Formula; Space group; System; Functional; Remark; Result
double perovskite Ca₂CoWO₆; -; neutral Co vacancy defect (Vac(Co)), 40 atoms/cell; BEEF-vdW; doubtful: the run may have ended in a false, metastable or unconverged electronic or spin state; "net magnetic moment of the simulation cell (spin only) 3 μB; maximum site-projected spin moment 1.852 μB"
Cd4Hg2S5Te; C222; neutral Te-on-S antisite (site 1 of 3), 24-atom cell, from the pure elements; r²SCAN; -; E_form 0.56 eV
Li2 O1; P4₂/mnm, no. 136; (110) face, thickness t = 9.1 Å; sX-LDA; -; EA 1.08 eV
V5RhPt4; P4/mmm; (110) surface, 5.7 Å film; HSE06; -; density of states N(E) averaged over approximately E_F ± 0.2 eV 0.783 states/eV per atom